DFT results

According to ωB97X-D3(BJ), gaseous Ti(C5Me5)H3 (name: trihydrido(pentamethylcyclopentadienyl)titanium) has a Hirshfeld charge on the Ti atom of 0.33 e, a Hirshfeld charge on the pentamethylcyclopentadienyl ligand of 0.15 e and a Hirshfeld charge on each lone H on the central Ti of -0.16 e.
According to ωB97X-D3(BJ), gaseous Ti(NCO)(NMe2)3⁺ (doublet, cation of: tris(dimethylamido)(isocyanato)titanium) has a Hirshfeld charge on the Ti atom of 0.59 e, a Hirshfeld charge on the isocyanato ligand of -0.21 e, a least positive Hirshfeld charge on one dimethylamido ligand of 0.09 e, a most positive Hirshfeld charge on one dimethylamido ligand of 0.41 e, a Hirshfeld spin population on the Ti atom of -0.06 and a Hirshfeld spin population on the isocyanato ligand of 0.01.